We ran r²SCAN on the Rb2SiF6(110) surface (Fm-3m, cubic) (11.9 Å film) and found that its surface energy is 0.21 J/m².

We ran GGA-PBEsol on the (11-20) surface of Zr3N4 (R-3m) (3.4 Å film) and found that its surface energy is 1.86 J/m².